DFT results

* (041) AlNi2Tb2 surface in Cmmm, No. 65, spin-restricted: r2SCAN E_surf 1.32 J/m²
* OsSi2 in Cmce: an optimally tuned hybrid (PBE-based) optimally tuned short-range exact-exchange fraction 8.9 %, spread of the Wannier function used for tuning 2.28 Å²
* Tl4TeCl2 in I-42d, No. 122: r2SCAN+rVV10 net magnetic moment μ 0.00 μB/atom
* Sn3In8Sr3 in Cm, No. 8: r2SCAN+rVV10 mass density 6.35 g/cm3, decomposition energy (negative if stable) 30 meV/atom, cohesive energy 3.07 eV atom⁻¹, total density of states (TDOS) at EF 0.40 per eV per atom
* (110) Ni6Gd3Si2 surface in Im-3m, No. 229: r2SCAN H adsorption energy (r2SCAN) -1.236 eV, ΔE_ads(CO) at the r²SCAN level -2.64 eV, difference in adsorption energy (H minus CO) at the r2SCAN level 1.40 eV
* In2GeSe2 in P-3m1, No. 164, neutral V_{Se}: r2SCAN+rVV10 ΔM_tot per vacancy 0.00 μB
* HgCu2SiSeS3 in Cm, No. 8: an optimally tuned hybrid with spin-orbit coupling computed band gap 1.57 eV
* La7Ga16ZrO36 in P1: HSEsol computed band gap 1.03 eV